monoclinic ordered Zr0.625Ti0.375N (P2/m)
functional: HSE06
density of states within about 0.4 eV of the Fermi level: 0.310 states/eV per atom

tetragonal BaMg2Ge2 (I4/mmm), Sn incorporated on the Mg sublattice (SnMg), sublattice concentration 1/10
functional: MS2
density of states within about 0.4 eV of the Fermi level: 0.371 states/eV per atom

MoIr3 (P63/mmc)
functional: OFR2
density of states within about 0.4 eV of the Fermi level: 0.639 states/eV per atom

rhombohedral BaMgPdZn (R3m), Ca incorporated on the Mg sublattice (CaMg), sublattice concentration 1/8
functional: HSE06
density of states within about 0.4 eV of the Fermi level: 0.476 states/eV per atom